MACE-MPA-0+D3(BJ) (machine-learned potential) gives ordered GaTe<sub>0.5</sub>Se<sub>0.5</sub> in P-3m1, No. 164 (uniaxial [0001] strain of -1.2%) (remark: without LO-TO splitting) a top optical phonon of 273 cm-1.